Formula  Symmetry  Method  Mean plasma frequency [eV]
Li3Sn4Se8  C2/m  r2SCAN+rVV10, from the Fermi surface  3.14